Calculated properties

We ran optB88-vdW//rev-vdW-DF2 on the dissociation of adsorbed MoF6 into adsorbed MoF5 and F on Cl-covered, Si-terminated tetragonal MoSi2(112) (6.5 Cl nm⁻²) (1.24 nm² cell) (remark: the same calculation in rev-vdW-DF2 missed its lab check on clean surfaces' barriers; the surface itself rearranges; the layer rearranges into a higher form than its reference, and a lower one may exist; may include a further rebuilding of the surface; it binds differently on the clean surface; the clean surface's value is doubtful) and found that its ΔEa,app (covered − clean), with gas-phase reference states is 1.36 eV.
When the etch step *Al + *NH + HF(g) + H2O(g) → *Al-F + *NH-H + H2O(g) (HF splitting its H-F bond over Al and NH, with H2O as the proton's relay) on AlN(10-10) with all outermost Al and N atoms singly capped by F and H respectively (0.93 nm² cell) is calculated with HSE06-D3(BJ)//r²SCAN+rVV10, the calculated gap between the highest occupied and lowest unoccupied levels of the thin slab before reaction, including surface states is 6.05 eV, the HOMO level of the slab before the etch step (E_vac = 0) is -9.18 eV and the slab LUMO energy vs. vacuum before the reaction step is -3.14 eV.
We ran r2SCAN on an O atom (bonded to 2 Ga and 2 Zn; 3.82 Å from the defect) at interstitial H (charge +1; as a hydroxyl; nearest metals Ga at 2.4 Å, Zn at 2.6 Å, Ga at 2.7 Å, Zn at 2.9 Å and Ga at 3.1 Å) in amorphous Ga-Zn mixed oxide with a molar Ga-to-Zn ratio of 1:1 (remark: not checked against measurements; a learned potential made the glass; without the cell's charged background, about 0.2 eV higher per unit of positive charge; with the core hole its sign may differ) and found that its O 1s binding energy shift in the initial-state approximation, relative to the O mean in the pristine film is 0.45 eV and its initial-state ΔBE(O 1s) vs. the same atom without the defect is 0.10 eV.
When an O atom (bonded to 3 In and 1 Ga; to 2 In and 1 Ga without the defect; 3.89 Å from the defect) at an O vacancy (charge +2; the missing O was bonded to 1 In and 2 Ga; nearest metals Ga at 1.9 Å, Ga at 2.1 Å, In at 2.1 Å, In at 3.3 Å and Ga at 3.5 Å) in a-InGaZnO (In:Ga:Zn = 3:2:1) is calculated with LAK on r²SCAN geometries (remark: such values missed their lab check; a learned potential made the glass; includes a lasting rearrangement of the glass), the NQCC C_Q for ¹⁷O is 3.99 MHz.
When one Kr atom in amorphous phase of Zr2Al2O7 (at one cell's lowest site, centred 2.4 Å from the nearest atom of the undisturbed glass, closest contact Kr to O 2.73 Å, at rest) is calculated with r²SCAN+rVV10 (remark: a learned potential made the glass; bonds of the glass change), the highest harmonic frequency from the guest-only partial Hessian is 180 cm^-1, the 2nd highest harmonic frequency of the guest (host atoms fixed) is 140 cm^-1 and the 3rd highest harmonic frequency from the guest-only partial Hessian is 120 cm^-1.
We ran LAK on r²SCAN geometries on an O atom (neighbours Ga at 1.89 Å (which has 5 O), Ga at 1.91 Å (3 O), Ga at 2.03 Å (5 O), Zn at 2.38 Å (5 O); 2.5 Å from the defect) at an O vacancy with two H 2.3 and 2.4 Å away (charge +1; as H2; the missing O was bonded to 3 Ga; the metals nearest to the vacant site are Ga at 1.7 Å, Ga at 2.6 Å, Ga at 2.8 Å, Ga at 2.9 Å and Ga at 3.4 Å) in amorphous Ga-Zn mixed oxide with a molar Ga-to-Zn ratio of 5:1 (remark: not checked against measurements; a learned potential made the glass; this form is never the stable one in HSE06) and found that its isotropic hyperfine interaction constant of the ¹⁷O nucleus is -66.2 MHz, its smallest-magnitude ¹⁷O A-tensor principal component is -56.0 MHz, its ¹⁷O hyperfine principal value (intermediate in magnitude) is -56.6 MHz and its largest-magnitude principal value of the ¹⁷O hyperfine tensor is -86.1 MHz.
When Cl diffusion into the Al-terminated Al3Ta(110) surface (1.4 Cl atoms/nm², from its most stable site on the surface to that 2.15 to 5 Å deep) is calculated with rev-vdW-DF2 + harmonic transition-state theory (remark: not checked against measurements; rough, as the saddle is mainly a motion of other atoms; the saddle leads to a state with a displaced host atom), the log₁₀(k/s⁻¹) at 200 °C is -60.6, the log₁₀(k/s⁻¹) at 300 °C is -48.0 and the log₁₀(k/s⁻¹) at 400 °C is -39.1.
When Pmc2₁ MgZnO2 with an H-for-O substitution level of 1.56% (6.6×10²⁰ cm⁻³) (ordered alloy, periodic array of neutral dopants, site beside 2 Mg and 2 Zn, at the undoped r2SCAN lattice, site symmetry m, no spin-orbit coupling) is calculated with LAK on r²SCAN geometries (remark: not checked against measurements; another form is close in energy, and other methods may prefer it), the EF − E_CBM of the pure host at equal electron concentration with a homogeneous compensating background charge is 0.741 eV.
We ran harmonic transition-state theory on rev-vdW-DF2 on CHCHCCH(O)CH2CH2CC* + O* -> CHCHCCH(O)CH2CHCC* + OH* on Rh (100) (remark: this method missed its lab check on barriers) and found that its base-10 logarithm of the per-site forward rate constant in s⁻¹ at 200 °C and unit coverages is 1.1, its base-10 logarithm of the per-site forward rate constant in s⁻¹ at 300 °C and unit coverages is 3.1, its base-10 logarithm of the per-site forward rate constant in s⁻¹ at 400 °C and unit coverages is 4.6 and its log10 of the reverse rate constant in s⁻¹ at 300 °C, per site at unit coverages is 8.2.
We ran r2SCAN on vacancy-compensated Sc-doped Hf0.25Zr0.75O2 (monoclinic, P21/c) with 12.5% Sc on cation sites and 3.12% vacancies on O sites (stress-free, one quasi-random Zr21Hf7Sc4O62 cell) (remark: not checked against measurements) and found that its tr(ε∞)/3 is 4.67.
When Ni substituting for Cu at the Σ5 (310)[001] symmetric tilt grain boundary in θ-CuAl2 (1.1 solute atoms per nm²) is calculated with PBEsol (remark: not checked against measurements; may include another fault beside the boundary), the segregation energy from the same sort of site in bulk CuAl2 (negative if bound) at the most stable site is -0.04 eV.
We ran r²SCAN on HSE06 geometries on the Zn-vacancy pair (Zn_Al–V_O) in corundum (Al2O3) (charge 0, spin 1/2, about C1 symmetry, nucleus: O with 3 Al at 1.80 to 1.94 Å and 1 Zn at 2.17 Å, 2.17 Å from the atom with the most spin) and found that its Voronoi spin population of the atom is 0.033 electrons.
When one Fe adatom on a bare (010)-oriented NiSi surface (Pnma cell with its shortest axis along b) is calculated with r²SCAN+rVV10 (remark: probably depends on the cell's size; functionals disagree on its spin; the thin slab distorts; the surface is metastable, as it has a lower form), the nearest-neighbour distance to Si at the saddle point for the most facile hop is 2.26 Å, the height above the topmost atom of the clean surface at the saddle point of the lowest-barrier hop is 1.30 Å, the Bader charge at the saddle point of the lowest-barrier hop is 0.26 e and the absolute value of the Hirshfeld-projected spin moment on the adatom, easiest-hop TS is 3.38 Bohr magnetons.
We ran HSE06 on V_N defect in the interface region of Si3N4 on GaN(1-100) (5.2 Å into the amorphous Si3N4 from interface 2, at a site bonded to 3 Si) (remark: one site in one model; a metastable level; its rebonding leaves an atom further out short of a bond; this method missed its lab check) and found that its defect transition level (+3/+2) above EV of GaN is 2.81 eV, its thermodynamic transition level (+3/+2), energy below the conduction band edge of GaN is 0.40 eV, its (+3/+2) charge transition level above the VBM of amorphous Si3N4 is 1.89 eV, its E_CBM(a-Si3N4) − ε(+3/+2) is 2.56 eV, its defect transition level (+2/+1) above EV of GaN is 2.25 eV and its thermodynamic transition level (+2/+1), energy below the conduction band edge of GaN is 0.96 eV.
When the reaction La-O + NH3 → La-NH2 + H-O of one molecule with one La-O bond in amorphous phase of La2O3 (at one 2.34 Å bond picked as typical, with the attacked La bonded to 7 O, and the leaving O to 4 La at angles of 96°, 102° and 102° to the bond) is calculated with r²SCAN on r²SCAN+rVV10 geometries (remark: barely checked against measurements; a learned potential made the glass; other bonds change too; probably about 0.2 eV too low, to judge by coupled cluster on molecules; the search is unsure in glasses with a metal; includes the molecule's move from another atom, where it may react more easily; the attacked bond doesn't fully break; a higher saddle may lie on the way), the barrier height from the molecule's lowest-energy configuration adjacent to the bond is 1.44 eV.
When 6-layer MoS2 with stacking order AbA-CaC-AbA-BcB-CaC-AbA (sites lettered from the bottom, anions in capitals) is calculated with rev-vdW-DF2 with spin-orbit coupling (remark: not checked against measurements), the layer-projected weight of the conduction band minimum (CBM) on layer 5 from the bottom is 3 % and the layer-projected weight of the conduction band minimum (CBM) on layer 6 from the bottom is 0.00 %.